Computed values

Crystal; Space group; System; Theory; Remark; Result
GeBr4; P-43m, #215; +4.5% biaxial strain in (001), no Poisson relaxation; LAK; doubtful; harmonic average of the effective mass of holes over crystal directions 2.514 m_e
SrAl2HfO6; P4/mmm, #123; under 6 GPa; mBJ; -; harmonic average of the effective mass of holes over crystal directions 1.012 m_e
geikielite (MgTiO3); -; uniaxial strain ∥ [11-20]: -3%; GGA-PBE; doubtful; harmonic average of the effective mass of holes over crystal directions 1.786 m_e
KY2CuS4; Cmcm; +0.5% biaxial strain in the (001) plane; GGA-PBEsol; -; "harmonic average of the effective mass of holes over crystal directions 0.640 m_e; strain energy 0.401 meV per atom; mean in-plane stress σ_∥ (positive = tensile) 0.583 GPa"
fergusonite YNbO4; C2/c, #15; -; rev-vdW-DF2; -; harmonic average of the effective mass of holes over crystal directions 1.798 m_e
ScAlO3; Cm; -2.4% uniaxial strain along [100], other dimensions held; GGA-PBEsol; doubtful; harmonic average of the effective mass of holes over crystal directions 1.504 m_e
Ga4Al2PAs5; Cm, #8; under biaxial strain of +3% in the (100) plane; r²SCAN; -; harmonic average of the effective mass of holes over crystal directions 0.176 m_e
matlockite-type PbFI; -; -; GGA-PBE; doubtful; harmonic average of the effective mass of holes over crystal directions 0.827 m_e
ZrO2; Pca21; +1% biaxial strain in the (001) plane, other dimensions held; GGA-PBEsol; -; "harmonic average of the effective mass of holes over crystal directions 1.907 m_e; strain energy 3.482 meV per atom; mean in-plane stress σ_∥ (positive = tensile) 4.839 GPa"
Ga2AsCl; Pmn21, #31; +2% biaxial strain in (001), no Poisson relaxation; GGA-PBEsol; -; "harmonic average of the effective mass of holes over crystal directions 0.422 m_e; strain energy 3.195 meV per atom; mean in-plane stress σ_∥ (positive = tensile) 1.144 GPa"
InGaN2; Cm; +1.5% uniaxial strain along [100]; RPBE; -; harmonic average of the effective mass of holes over crystal directions 0.149 m_e
SrCaTi2O6; I-42m, #121; under biaxial strain of -2.4% in the (001) plane; GGA-PBEsol; -; "harmonic average of the effective mass of holes over crystal directions 0.902 m_e; strain energy 13.60 meV per atom; mean in-plane stress σ_∥ (positive = tensile) -8.193 GPa"
BaSrHfSnO6; Pmmm; -0.8% uniaxial strain along [010]; LDA; -; harmonic average of the effective mass of holes over crystal directions 1.143 m_e
Pb2ZrTiO6; Pmm2, #25; +2.4% biaxial strain in (010), no Poisson relaxation; LDA; -; "harmonic average of the effective mass of holes over crystal directions 0.513 m_e; strain energy 12.27 meV per atom; mean in-plane stress σ_∥ (positive = tensile) 5.762 GPa"
YLuAl2O6; I-42m; -; GGA-PBE; doubtful; harmonic average of the effective mass of holes over crystal directions 1.058 m_e
NaAuC2N2; R-3; at 5 GPa; GGA-PBEsol; doubtful; harmonic average of the effective mass of holes over crystal directions 0.081 m_e
anti-Ruddlesden-Popper Ca4Sb2O; -; under biaxial strain of +1.6% in the (001) plane; GGA-PBE; -; harmonic average of the effective mass of holes over crystal directions 0.304 m_e
LuScSi2O7; C2, #5; -; GGA-PBE; -; harmonic average of the effective mass of holes over crystal directions 2.858 m_e
InGaS2; -; 2D slab; r²SCAN; -; harmonic average of the effective mass of holes over crystal directions 3.469 m_e
InGaAlP3; P3m1, #156; -; GGA-PBE; -; harmonic average of the effective mass of holes over crystal directions 0.239 m_e
TiSi2O6; C222; +1.2% biaxial strain in the (100) plane; LDA; doubtful; harmonic average of the effective mass of holes over crystal directions 2.071 m_e
LiHTaNbO6; R3, #146; -; mBJ; -; harmonic average of the effective mass of holes over crystal directions 1.995 m_e
RbBr2F; P4/mmm, #123; -; TPSS; -; harmonic average of the effective mass of holes over crystal directions 1.682 m_e
Zn2InSc3O8; R-3m; -; GGA-PBEsol; doubtful; harmonic average of the effective mass of holes over crystal directions 1.602 m_e
Al3As2Sb; Imm2, #44; -; GGA-PBE; doubtful; harmonic average of the effective mass of holes over crystal directions 0.220 m_e
Sc2InGaSe6; R3; -; GGA-PBE; doubtful; harmonic average of the effective mass of holes over crystal directions 0.672 m_e
LiBiO3; R-3, #148; -; revPBE; -; "harmonic average of the effective mass of holes over crystal directions 3.673 m_e; modulus of rigidity (Hill average) 20.22 GPa; Young's modulus (Voigt–Reuss–Hill average) 53.85 GPa; elastic modulus C11 139.2 GPa; elastic modulus C12 63.49 GPa"
MgZnSiGeO6; R3; +3% biaxial strain in the (0001) plane; GGA-PBEsol; doubtful; harmonic average of the effective mass of holes over crystal directions 3.008 m_e
1:2 ordered perovskite Ba3MgNb2O9; -; under 2.5 GPa; r²SCAN; doubtful; harmonic average of the effective mass of holes over crystal directions 1.279 m_e
CdI2-type HfSe2; -; -; optB88-vdW; -; harmonic average of the effective mass of holes over crystal directions 0.296 m_e
Na6SnWO8; P2, #3; -; optB88-vdW; doubtful; harmonic average of the effective mass of holes over crystal directions 2.646 m_e
NaInW2O8; P2; -; r²SCAN; -; harmonic average of the effective mass of holes over crystal directions 2.540 m_e